Computed values

Q: What does GGA-PBEsol give for CdAuCsTe2 in Cmme?
A: The vt (polycrystal) is 0.947 km/s and the Debye characteristic temperature from elastic data is 96.53 K.

Task: estimate the LDA+SOC result for Fr2NaGaF6 in Fm-3m.
Answer: CBM effective mass 0.40 m0

Q: What does MACE-MPA-0 (machine-learned potential) give for Co2PdSn4 in R-3m (+1.5% biaxial strain in the (0001) plane)?
A: The volume is 19.7 Å^3/atom.

Task: estimate the PET-OMat-S (machine-learned potential) result for Pt2Ge3SeTe4 in Imm2.
Answer: ΔEf -0.11 eV per atom